{"compound": "Pd5AuAl6", "space_group": "P2/m", "system": "In substituting for Pd (site 2 of 3), 1 in 20", "method": "DFT-PBEsol", "remark": "doubtful", "substitution energy [eV]": 2.78}
{"compound": "Mg2Rh5B2Ge", "space_group": "P4/mbm", "system": "Al substituting for Ge, 1 in 4", "method": "PET-OMAD-S (machine-learned potential)", "substitution energy [eV]": -0.68}
{"compound": "La4RhIn", "space_group": "C2/c", "system": "Al substituting for In, 1 in 4", "method": "mBEEF", "remark": "doubtful: it includes the strain energy of another functional's geometry", "substitution energy [eV]": 0.59}
{"compound": "Al5 As2 In1 Sb4", "space_group": "#156", "system": "tin atom occupying an antimony lattice site (SnSb) (site 3 of 4), 1-in-12 replacement", "method": "DFT-PBEsol", "remark": "doubtful", "substitution energy [eV]": 0.92}
{"compound": "Nb1 Se2", "space_group": "#194", "system": "iridium atom occupying a niobium lattice site (IrNb) (site 2 of 2), 1-in-12 replacement", "method": "PET-MAD-S 1.6 (machine-learned potential)", "remark": "doubtful: it includes the strain energy of another functional's geometry", "substitution energy [eV]": 2.54}
{"compound": "Ga1 Ge1 La1 Rh2", "space_group": "#107", "system": "indium atom occupying a gallium lattice site (InGa), 1-in-5 replacement", "method": "SCAN+rVV10", "remark": "doubtful: it includes the strain energy of another functional's geometry", "substitution energy [eV]": 0.98}
{"compound": "Sb2 Se1", "space_group": "#164", "system": "germanium atom occupying an antimony lattice site (GeSb) (site 3 of 3), 1-in-24 replacement", "method": "r2SCAN+D3(BJ)", "substitution energy [eV]": 0.43}
{"compound": "Sn1 Ti3", "space_group": "#221", "system": "lithium atom occupying a tin lattice site (LiSn), 1-in-8 replacement", "method": "hybrid DFT (HSE06)", "substitution energy [eV]": 2.65}
{"compound": "Ag3AsO4", "space_group": "R3c", "system": "P substituting for O (1-fold site), 1 in 16", "method": "DFT (LDA)", "remark": "doubtful: it includes the strain energy of another functional's geometry", "substitution energy [eV]": 2.10}
{"compound": "laitakarite (Bi₄Se₃)", "system": "indium atom occupying a bismuth lattice site (InBi) (6-fold site), 1-in-16 replacement", "method": "HSE06+D3(BJ)", "remark": "doubtful: it includes the strain energy of another functional's geometry", "substitution energy [eV]": -0.32}
{"compound": "6R-TaS₂", "system": "chromium atom occupying a tantalum lattice site (CrTa) (site 1 of 2), 1-in-8 replacement", "method": "hybrid DFT (HSE06)", "remark": "doubtful: it includes the strain energy of another functional's geometry", "substitution energy [eV]": 0.48}
{"compound": "As2 Bi4 S3", "space_group": "#164", "system": "bromine atom occupying a sulfur lattice site (BrS) (3-fold site), 1-in-12 replacement", "method": "SOGGA", "remark": "doubtful: it includes the strain energy of another functional's geometry", "substitution energy [eV]": -0.30}